Simulation summary

Sc2CrMo2O12 (Fmm2)
functional: HSE06
calculated band gap: 2.77 eV

RhPdBi2 (P-3m1)
functional: r²SCAN+rVV10
shear modulus: 35 GPa
Young's modulus: 94 GPa

KBi3O3SIF (P2_1/m), (001) facet
functional: r²SCAN+rVV10
surface energy: 0.10 J/m²

A15 Nb3Te
functional: r²SCAN
density: 9.24 g/cm³
energy above competing phases: 26 meV/atom
cohesive energy: 5.60 eV/atom
states at Fermi level: 0.50 per eV per atom